DFT results

With MACE-MPA-0 (machine-learned potential), we obtain for cubic silver telluride (AgTe3) [Im-3m] a VRH shear modulus G of 19.41 GPa, a Young's modulus (Voigt–Reuss–Hill average) of 51.21 GPa, an elastic constant C11 of 101.3 GPa, an elastic constant C12 of 20.14 GPa, an elastic constant C44 of 11.25 GPa and a Poisson's ratio νH in the Hill approximation of 0.319.